{"compound": "Sc8CS4", "space_group": "R-3m", "method": "r2SCAN meta-GGA", "mean Bader basin volume (Sc) [Å³]": 16.1, "mean Bader basin volume (C) [Å³]": 19.6, "mean Bader basin volume (S) [Å³]": 24.7}
{"compound": "Co2Ga5", "space_group": "P6_3/mmc", "method": "r2SCAN meta-GGA", "mean Bader basin volume (Co) [Å³]": 13.1, "mean Bader basin volume (Ga) [Å³]": 14.0}
{"compound": "FePd6Al", "space_group": "Cmmm", "method": "r2SCAN meta-GGA", "mean Bader basin volume (Fe) [Å³]": 10.7, "mean Bader basin volume (Pd) [Å³]": 16.5, "mean Bader basin volume (Al) [Å³]": 6.4}
{"compound": "LaPt2In2", "space_group": "I4/mmm", "method": "r2SCAN meta-GGA", "mean Bader basin volume (La) [Å³]": 22.4, "mean Bader basin volume (Pt) [Å³]": 26.2, "mean Bader basin volume (In) [Å³]": 19.2}
{"compound": "CaRh2Zn3", "space_group": "P6/mmm", "method": "r2SCAN meta-GGA", "mean Bader basin volume (Ca) [Å³]": 14.0, "mean Bader basin volume (Rh) [Å³]": 20.3, "mean Bader basin volume (Zn) [Å³]": 15.5}
{"compound": "MgAs2O6", "space_group": "P6_3/mcm", "method": "r2SCAN meta-GGA", "mean Bader basin volume (Mg) [Å³]": 5.5, "mean Bader basin volume (As) [Å³]": 5.7, "mean Bader basin volume (O) [Å³]": 12.6}
{"compound": "EuAuP", "space_group": "P6_3/mmc", "method": "r2SCAN meta-GGA", "mean Bader basin volume (Eu) [Å³]": 19.2, "mean Bader basin volume (Au) [Å³]": 24.4, "mean Bader basin volume (P) [Å³]": 22.4}
{"compound": "Sc3Au4Zn2", "space_group": "Amm2", "method": "r2SCAN meta-GGA", "mean Bader basin volume (Sc) [Å³]": 11.1, "mean Bader basin volume (Au) [Å³]": 25.1, "mean Bader basin volume (Zn) [Å³]": 15.8}
{"compound": "(NH3OH)2SiF6·2H2O", "space_group": "C2/c", "method": "r²SCAN+rVV10", "mean Bader basin volume (N) [Å³]": 10.4, "mean Bader basin volume (H) [Å³]": 1.9, "mean Bader basin volume (Si) [Å³]": 2.3, "mean Bader basin volume (O) [Å³]": 15.7, "mean Bader basin volume (F) [Å³]": 13.7}
{"compound": "TcBr3Cl", "space_group": "Cc", "method": "r²SCAN+rVV10", "mean Bader basin volume (Tc) [Å³]": 13.6, "mean Bader basin volume (Br) [Å³]": 31.8, "mean Bader basin volume (Cl) [Å³]": 30.5}
{"compound": "Zr3Zn4", "space_group": "I4/mmm", "method": "r2SCAN meta-GGA", "mean Bader basin volume (Zr) [Å³]": 18.6, "mean Bader basin volume (Zn) [Å³]": 17.2}
{"compound": "V6InGa", "space_group": "Pm-3", "method": "r2SCAN meta-GGA", "mean Bader basin volume (V) [Å³]": 13.3, "mean Bader basin volume (In) [Å³]": 21.3, "mean Bader basin volume (Ga) [Å³]": 18.8}